Task: estimate the DFT (PBEsol) result for a (100) slab of monoclinic Sc₅AlN₆ [C2/m] (6.6 Å thin film).
Answer: E_vac − E_VBM 3.30 eV

Task: estimate the DFT (r2SCAN) result for the (11-20) surface of PbHCl [P63/mmc] (5.9 Å film).
Answer: E_vac − E_VBM 4.34 eV

Q: What does DFT (PBEsol) give for a (010) slab of monoclinic Sn₂Sb₂SeTe₄ [Cm] (6.1 Å thin film)?
A: The E_vac − E_VBM is 4.26 eV.

Task: estimate the DFT (PBEsol) result for a (10-10) slab of hexagonal NbSiC₂ [P6₃mc] (5.5 Å thin film).
Answer: E_vac − E_VBM 5.00 eV